Calculated properties

* orthorhombic AuCuTe [Cmcm, orthorhombic], (010) face, 13.3 Å thin film: LDA N(E) within ~0.2 eV of EF 0.241 states/eV per atom
* CdBr2, v_Br^{0} in a sheet, calculated in a cell of 36 atoms: GGA-PBE thickness d from the bottommost to the topmost atom 3.292 Å, average outward displacement of the defect's nearest neighbors 0.012 Å, max. displacement of host atoms 0.149 Å